Simulation summary

Calculations on trigonal NiZnSn2 [P-3m1, no. 164] (-3% biaxial strain in the (0001) plane, other dimensions held) with PBEsol (remark: doubtful) yield an energy relative to the unstrained cell of 24.89 meV/atom. With PET-OMAD-S (machine-learned potential), we obtain for orthorhombic Cd4SSe2Te [Pmm2, no. 25] (+2% uniaxial strain along [010], other dimensions held) an energy relative to the unstrained cell of 2.731 meV/atom and a uniaxial stress, positive in tension of 1.502 GPa. With LDA, we obtain for monoclinic Se5Te [C2, no. 5] (-1.5% biaxial strain in the (010) plane) an energy relative to the unstrained cell of 3.247 meV/atom and a mean in-plane stress, positive in tension of -1.446 GPa. Calculations on gamma-Nb4N3 (+3% biaxial strain in the (001) plane, other dimensions held) with SevenNet-0 (machine-learned potential) yield an energy relative to the unstrained cell of 35.98 meV/atom and a mean in-plane stress, positive in tension of 14.93 GPa.